First-principles data

According to PBEsol+SOC, FeNiSe4 in C2/m has a net magnetic moment μ of 0.22 Bohr magnetons per atom.

According to r2SCAN+D4, a neutral N vacancy (site 1 of 3) in Ga2AlN3 in Cc (36-atom cell, from the pure elements) has a formation enthalpy of 5.49 eV.

According to GGA-PBEsol, La$_{3}$NiCu$_{3}$ in C2/m has a mean atomic volume of 21.7 Å³/atom.

According to r2SCAN-L, NiTeS$_{2}$ in R$\bar{3}$m has an electronic density of states near the Fermi level (within about 0.2 eV) of 0.760 states/eV per atom and an avg. Fermi velocity v$_{F}$ of 4.739 10⁵ m/s.

According to DFT-LDA, K substituting for Na in NaAgF6 in R-3 (1 in 4) has a ΔE$_{sub}$ of -0.44 eV.

At the GGA-PBEsol level, RuNiCu in Imm2 shows a cell length a of 2.518 Å, a lattice parameter b of 3.610 Å, a lattice parameter c of 7.760 Å, a density ρ of 10.51 g/cc, an average nearest-neighbor distance ⟨d$_{NN}$⟩ of 2.518 Å and a shortest interatomic contact of 2.518 Å.

According to HSE06 hybrid DFT, RbAgS3 in C2/c has a ΔE$_{f}$ of -0.46 eV per atom.

At the r2SCAN+rVV10 level, a (010) slab of TaNiP in Pnma (t$_{film}$ = 3.6 Å) shows a surface energy σ of 2.47 J/m².

At the GGA-PBEsol level, Pt4NiAl4Co in Amm2 shows a ΔE$_{f}$ of -0.76 eV per atom.

According to optPBE-vdW, the (010) surface of CaZn2Sb2 in Amm2 (12.9 Å film) (remark: doubtful: it includes the strain energy of another functional's geometry) has a surface energy σ of 0.56 J/m².

At the HISS level, a (010) slab of Mg$_{3}$S$_{2}$Se in Immm (t$_{film}$ = 10.6 Å) shows an electron affinity χ of 2.30 eV.

According to HSE06 hybrid DFT, a (10$\bar{1}$1) slab of LaY$_{4}$Al$_{2}$ in R$\bar{3}$m (t$_{film}$ = 4.5 Å) has a computed energy band gap of 0.00 eV.